Calculated properties

Task: estimate the r2SCAN+rVV10 result for isolated Mn(ads) on biaxially strained Cu(111) (ε = −1.5%, compressive).
Answer: shortest distance to an Cu atom at the transition state of the lowest-barrier hop 2.41 Å, height above the topmost atom of the clean surface at the saddle point of the lowest-barrier hop 1.95 Å, Bader partial charge at the lowest-barrier hop's transition state 0.60 e and absolute Hirshfeld spin moment of the adatom at the saddle point of the easiest hop 4.87 Bohr magnetons